{"compound": "F adsorbed on Cu(100)", "system": "least strongly bound atom of the F adlayer (5.1 nm⁻², 3 per cell), lowest-energy site, other adatoms remaining on the surface", "method": "rev-vdW-DF2", "lowest of the three F normal-mode frequencies in a rigid host [cm^-1]": 59, "intermediate frequency among the three frozen-host vibrational modes of the fluorine atom [cm^-1]": 257, "F vibrational frequency (highest of three modes, frozen lattice) [cm^-1]": 357}
{"compound": "interstitial F in the Mo(100) subsurface", "system": "least tightly bound of 8 adsorbed F per cell (10.1 per nm²), incorporated at its most favorable site up to 2.15 Å into the slab, with the others kept on the surface", "method": "rev-vdW-DF2", "lowest of the three F normal-mode frequencies in a rigid host [cm^-1]": 253, "intermediate frequency among the three frozen-host vibrational modes of the fluorine atom [cm^-1]": 323, "F vibrational frequency (highest of three modes, frozen lattice) [cm^-1]": 465}
{"compound": "transition state for diffusion of F into the N-terminated ε-TaN(10-11) surface", "system": "1.2 F/nm², most stable surface site ↔ most stable subsurface site within the top 2.15 Å", "method": "rev-vdW-DF2", "remark": "rough, as the saddle is mainly a motion of other atoms; the saddle leads to a state with a displaced host atom", "lower frequency of the two F modes orthogonal to the reaction coordinate in a rigid host [cm^-1]": 482, "vibrational wavenumber of F in the frozen host (upper of two modes normal to the path) [cm^-1]": 510}
{"compound": "F penetration TS at IrSi(011) (Si-terminated)", "system": "axes b < a < c, the most weakly bound atom of an adsorbed layer of 5.1 F atoms/nm² (4 per cell), with the others left on the surface, between its most stable site up to 2.15 Å deep and that 2.15 to 4.3 Å deep", "method": "rev-vdW-DF2", "remark": "a whole plane shifted sideways, so it may depend on the slab's size", "lower frequency of the two F modes orthogonal to the reaction coordinate in a rigid host [cm^-1]": 291, "vibrational wavenumber of F in the frozen host (upper of two modes normal to the path) [cm^-1]": 476}